BCl3 adsorbed on OH-terminated amorphous HfO2 (6.7 OH nm⁻²), molecular adsorption, coverage 0.84 nm⁻² / r2SCAN+rVV10 (remark: not checked against measurements; one small patch, and a learned potential made the glass; a bond of the surface opens) / adsorption energy (negative if bound) -2.25 eV
H adatom on clean rutile SnO2(110), adsorbate surface density 0.78 × 10¹⁸ m⁻² / r2SCAN+rVV10 (remark: not checked against measurements; a self-trapped state could be lower; the gap nearly closes, so it's sensitive to the cell and method; depends on the slab's thickness) / adsorption energy (negative if bound) -3.64 eV / E_ads (vs. ½ H2) -1.30 eV
acetylacetone (enol) adsorbed on β-Si3N4(0001) with 6.0 F and 6.0 NH per nm², molecular adsorption, coverage 0.67 nm⁻² / CCSD(T)-corrected RPA+rSE//r2SCAN+rVV10 (remark: not checked against measurements) / adsorption energy (negative if bound) -0.55 eV
Ti(N(CH3)2)2Cl2 adsorbed on Si-terminated C54-TiSi2(111) precovered with 17.6 Si per nm², slab area 1.36 × 10⁻¹⁴ cm² per cell / optB88-vdW//rev-vdW-DF2 (remark: the same calculation in rev-vdW-DF2 missed its lab check on clean surfaces; the surface itself rearranges; the layer rearranges into a lower form than its reference; the layer has a lower arrangement that the search missed; the search may have missed a lower arrangement of the layer) / adsorption energy E_ads (negative = bound) -0.99 eV
Al(C2H5)F2 adsorbate on Al3Ti(110), Al-terminated / RPBE//rev-vdW-DF2 (remark: the same calculation in rev-vdW-DF2 missed its lab check) / adsorption energy E_ads (negative = bound) -1.14 eV / formation energy referenced to solid Al and gas-phase CH4, HF and H2 -2.08 eV
AlH(CH3)2/Al3Sc(111) adsorption system (Al/Sc-terminated, 16.4 Al/nm² preadsorbed), slab area 1.16 × 10⁻¹⁴ cm² per cell / RPBE//rev-vdW-DF2 (remark: the same calculation in rev-vdW-DF2 missed its lab check on clean surfaces; the surface itself rearranges; the layer rearranges into a lower form than its reference; an adsorbed state may be short-lived) / adsorption energy E_ads (negative = bound) -1.10 eV / change in adsorbate binding energy from the clean surface (positive = weakened, negative = strengthened) -0.21 eV
atomic H adsorbed on TiN(111), with a full layer of F in the places of the next N, adsorbate surface density 1.08 × 10¹⁸ m⁻² / r2SCAN+rVV10 (remark: not checked against measurements; an idealized termination; a bond of the surface opens) / adsorption energy (negative if bound) -1.46 eV / E_ads (vs. ½ H2) 0.88 eV
cyclo-[CH(SiH3)CHCHCHCH] on Si-terminated NiSi2(111) / r2SCAN+rVV10//rev-vdW-DF2 (remark: the same calculation in rev-vdW-DF2 missed its lab check) / adsorption energy E_ads (negative = bound) -1.48 eV / formation energy relative to SiH4(g), CH4(g) and H2(g) 5.28 eV
F2 adsorbed on amorphous Al2O3 with 7.2 F per nm², coverage 0.90 per nm², intact / HSE06-D3//r2SCAN+rVV10 (remark: not checked against measurements; one small patch, and a learned potential made the glass; the surface is metastable, as it has a lower form; at best metastable, as a reacted form is lower in r2SCAN+rVV10) / adsorption energy (negative if bound) -0.07 eV
H2 on the Si-terminated (111) surface of CoSi2 precovered with 8.1 Cl/nm², slab area 1.12 × 10⁻¹⁴ cm² per cell / RPBE//rev-vdW-DF2 (remark: the same calculation in rev-vdW-DF2 missed its lab check on clean surfaces; the surface itself rearranges) / adsorption energy E_ads (negative = bound) 0.00 eV / change in adsorbate binding energy from the clean surface (positive = weakened, negative = strengthened) -0.01 eV
CH3NCCH2 adsorbed on Ru/Si-terminated CsCl-type RuSi(110) / r2SCAN+rVV10//rev-vdW-DF2 (remark: the same calculation in rev-vdW-DF2 missed its lab check) / adsorption energy E_ads (negative = bound) -2.09 eV / formation energy relative to CH4(g), NH3(g) and H2(g) 3.61 eV
1,5-cyclooctadiene adsorbed on bare Cu(111), molecular adsorption, coverage 1.14 nm⁻² / rev-vdW-DF2 (remark: the same calculation in r2SCAN+rVV10 missed its lab check) / adsorption energy (negative if bound) -0.71 eV
SiH3N(C(CH3)(NCH3))(CH3) adsorbed on Ni/Si-terminated NiSi(010) (axes b < a < c) / RPBE//rev-vdW-DF2 (remark: the same calculation in rev-vdW-DF2 missed its lab check) / adsorption energy E_ads (negative = bound) -0.50 eV / ΔE_form (ref. CH4(g), NH3(g), SiH4(g), H2(g)) 4.77 eV
Ta(NMe2)5 adsorbed on Ge(100)-(2×1), with one Cl on each dimer atom, molecular adsorption, coverage 0.78 nm⁻² / HSE06-D3//r2SCAN+rVV10 (remark: not checked against measurements; the gap nearly closes, so it's sensitive to the cell and method) / adsorption energy (negative if bound) -0.74 eV
aniline adsorbed on amorphous SiO2 with 4.1 Si-CH3 per nm², molecular adsorption, coverage 0.69 nm⁻² / ωB97M-V//r2SCAN+rVV10 (remark: not checked against measurements; one small patch, and a learned potential made the glass) / adsorption energy (negative if bound) -0.92 eV
CpH adsorbed on N-terminated ε-TaN(10-11) / r2SCAN+rVV10//rev-vdW-DF2 (remark: the same calculation in rev-vdW-DF2 missed its lab check) / adsorption energy E_ads (negative = bound) -3.07 eV / E_f (vs. CH4(g), H2(g)) 3.70 eV
SiH2Cl2 adsorbed on bare InP(110), coverage 0.68 per nm², intact / HSE06-D3//r2SCAN+rVV10 (remark: the same calculation in r2SCAN+rVV10 missed its lab check; at best metastable, as a reacted form is lower in r2SCAN+rVV10) / adsorption energy (negative if bound) -0.97 eV
(2,4-dimethylpentadienyl)(ethylcyclopentadienyl)ruthenium adsorbed on Si0.5Ge0.5(100)-(2×1), with one H on each dimer atom, molecular adsorption, coverage 0.82 nm⁻² / ωB97M-V//r2SCAN+rVV10 (remark: not checked against measurements; one random arrangement of the alloy) / adsorption energy (negative if bound) -0.74 eV
MeSO3H adsorbed on bare monoclinic WO3(001), molecular adsorption, coverage 0.92 nm⁻² / ωB97M-V//r2SCAN+rVV10 (remark: not checked against measurements) / adsorption energy (negative if bound) -1.44 eV
atomic N adsorbed on Ru(0001), with a quarter layer of O in hcp hollows (2×2), adsorbate surface density 0.99 × 10¹⁸ m⁻² / rev-vdW-DF2 (remark: not checked against measurements) / adsorption energy (negative if bound) -5.65 eV / E_ads (vs. ½ N2) -0.49 eV
NHNH adsorbate on Mo(110) / r2SCAN+rVV10//rev-vdW-DF2 (remark: the same calculation in rev-vdW-DF2 missed its lab check) / adsorption energy E_ads (negative = bound) -4.00 eV / E_f (vs. NH3(g), H2(g)) -0.42 eV
Ta(NtBu)(NEt2)3 adsorbed on Si(100)-(2×1), with one OH and one H on each dimer, and every OH on the same side of the row, coverage 0.42 per nm², intact / rev-vdW-DF2//r2SCAN+rVV10 (remark: not checked against measurements; at best metastable, as a reacted form is lower in r2SCAN+rVV10) / adsorption energy (negative if bound) -0.99 eV
CH4 on the unpassivated (10-10) face of wurtzite ZnO, molecular adsorption, coverage 0.75 nm⁻² / rev-vdW-DF2//r2SCAN+rVV10 / adsorption energy (negative if bound) -0.22 eV
HCl on the clean SrO-terminated tetragonal SrTiO3(001) surface, molecular adsorption, coverage 0.83 nm⁻² / HSE06-D3//r2SCAN+rVV10 (remark: not checked against measurements; the real surface's reconstruction is left out; at best metastable, as a reacted form is lower in r2SCAN+rVV10) / adsorption energy (negative if bound) -0.34 eV
EtOH adsorbed on GaN(0001), with NH2 on three in four of the top Ga atoms and NH3 on the rest, molecular adsorption, coverage 0.95 nm⁻² / HSE06-D3//r2SCAN+rVV10 (remark: not checked against measurements; the slab has an unscreened polarization field) / adsorption energy (negative if bound) -0.45 eV
O3 adsorbed on a free monolayer of WS2, coverage 0.72 per nm², intact / HSE06-D3//r2SCAN+rVV10 (remark: not checked against measurements) / adsorption energy (negative if bound) -0.19 eV
Al(N(CH3)2)2(EtCp) adsorbed on Al/Ni-terminated NiAl(110) / optB88-vdW//rev-vdW-DF2 (remark: the same calculation in rev-vdW-DF2 missed its lab check) / adsorption energy E_ads (negative = bound) -2.73 eV / formation energy referenced to solid Al and gas-phase CH4, NH3 and H2 7.26 eV
N2 adsorbed on bare Co(0001), coverage 1.19 per nm², intact / r2SCAN+rVV10 (remark: this method missed its lab check) / adsorption energy (negative if bound) -0.59 eV
RuCpEt(CO)2 adsorbed on diamond(100)-(2×1), with one H on each dimer atom, molecular adsorption, coverage 0.99 nm⁻² / HSE06-D3//r2SCAN+rVV10 (remark: not checked against measurements) / adsorption energy (negative if bound) -0.62 eV
atomic Cl adsorbed on AlN(0001), with OH on three in four of the top Al atoms and H2O on the rest, coverage 1.00 per nm² / ωB97M-V//r2SCAN+rVV10 (remark: not checked against measurements; the slab has an unscreened polarization field; the surface is metastable, as it has a lower form; a bond of the surface opens) / adsorption energy (negative if bound) -0.44 eV / E_ads (vs. ½ Cl2) 0.81 eV
HCl adsorbate on RuAl(100), Al-terminated / RPBE//rev-vdW-DF2 (remark: the same calculation in rev-vdW-DF2 missed its lab check) / adsorption energy E_ads (negative = bound) -0.05 eV
Ta(NtBu)(NEt2)3 adsorbed on 4H-SiC(0001), with one OH on each top Si atom, coverage 0.56 per nm², intact / rev-vdW-DF2//r2SCAN+rVV10 (remark: not checked against measurements; an idealized termination) / adsorption energy (negative if bound) -0.82 eV